DFT results

tungsten phosphide(11-20) surface (P-6m2), film thickness 11.3 Å
functional: DFT-PBE
remark: doubtful: it includes the strain energy of another functional's geometry
surface energy per unit area: 2.34 J m-2

Sc2MgO4 (Fd-3m), neutral scandium vacancy (VSc), 28-site supercell, all Δμ = 0 relative to the elemental phases
functional: DFT-PBEsol
E_f: 13.31 eV

Zr2W2C3 (R3m), neutral tungsten vacancy (VW) (site 1 of 2), 28-site supercell, all Δμ = 0 relative to the elemental phases
functional: SevenNet-l3i5 (machine-learned potential)
E_f: 3.77 eV

HfNiSi2 (Pmn2_1), aluminum at the nickel position (AlNi), with 25% aluminum
functional: DFT-PBEsol
length of lattice vector a: 3.815 angstrom
lattice constant b: 5.725 angstrom
c-axis length: 5.372 angstrom
average distance from the impurity site to the 7 nearest atoms: 2.602 angstrom
relative change in volume per atom: 5.513 %

Si4Ge3C (P-43m)
functional: GFN1-xTB (tight binding)
mean atomic volume: 19.5 A^3/atom

In5P4As (R3m)
functional: SevenNet-l3i5 (machine-learned potential)
compression modulus: 59 GPa

TaMo3Se8 (Cm), 2D form, number of layers: 2
functional: vdW-DF-C09
average DOS within approximately ±0.2 eV of the Fermi level: 0.382 states/eV per atom

δ-cesium lead triiodide (Pnma)
functional: HSE06@PBE
theoretical Eg (direct): 3.176 eV

tricadmium silicate (P4/nmm), neutral oxygen vacancy (VO) (2-fold site), 36-site supercell, all Δμ = 0 relative to the elemental phases
functional: DFT-PBE
E_f: 4.34 eV

MnIr3Si4 (R3)
functional: DFT-r2SCAN
average DOS within approximately ±0.4 eV of the Fermi level: 0.335 states/eV per atom
spin polarisation near the Fermi level: -61.92 %
maximum atom-resolved spin moment: 2.171 Bohr magnetons

MoGeSi (I4mm), (110) surface, 4.6 Å film
functional: PET-OMAD-S (machine-learned potential)
surface energy per unit area: 1.87 J m-2

graphite (carbon) (P6_3/mmc), 2D form, number of layers: 1
functional: DFT (LDA)
remark: doubtful: differences from other cells or methods may come from unequal k-meshes, smearings or other settings; without LO-TO splitting
highest optical phonon frequency at Γ: 1609 1/cm

TaVP2(100) surface (Imm2), film thickness 6.4 Å
functional: MACE-MPA-0 (machine-learned potential)
surface energy per unit area: 2.27 J m-2

Ta (Im-3m), (110) surface, 9.3 Å film
functional: DFT (LDA)
average DOS within approximately ±0.2 eV of the Fermi level: 1.278 states/eV per atom

θ-Al2Cu (I4/mcm), (100) surface, 12.0 Å film
functional: DFT-r2SCAN
average nearest-neighbour interatomic distance: 2.487 angstrom
slab thickness d between the centres of the outermost atoms: 10.50 angstrom
shortest nearest-neighbor distance: 2.406 angstrom

HfGa2-type TiAl2(001) surface, film thickness 12.1 Å
functional: DFT-PBEsol
work function: 4.33 eV

CaGe2Sn3O6 (Cm)
functional: DFT-PBE
mean atomic volume: 18.3 A^3/atom

rock-salt niobium monocarbide
functional: WC
average DOS within approximately ±0.4 eV of the Fermi level: 0.358 states/eV per atom

YInN2(100) surface (P4/nmm), film thickness 8.6 Å
functional: DFT (LDA)
remark: doubtful: it includes the strain energy of another functional's geometry
surface energy per unit area: 2.09 J m-2

SrCd2Sb2, (11-20)-oriented film, approx. thickness 9 Å, P instead of the outermost Sb
functional: DFT-HSE06
theoretical band gap: 1.14 eV

Zn3SSeTe (P3m1)
functional: PET-OMAD-S+D3(BJ) (machine-learned potential)
mean atomic volume: 22.3 A^3/atom

Mg2TiGeO6 (R3), indium at the titanium position (InTi), 1 out of 4
functional: DFT-PBEsol
length of lattice vector a: 5.058 angstrom
c-axis length: 13.78 angstrom
average distance from the impurity site to the 6 nearest atoms: 2.136 angstrom
relative change in volume per atom: 1.797 %

L21 NbRu2Al(110) surface, film thickness 8.7 Å
functional: DFT-PBE
average nearest-neighbour interatomic distance: 2.598 angstrom
slab thickness d between the centres of the outermost atoms: 6.753 angstrom
shortest nearest-neighbor distance: 2.541 angstrom

SrCaCu10 (P6/mmm)
functional: DFT-PBE
length of lattice vector a: 5.194 angstrom
c-axis length: 8.108 angstrom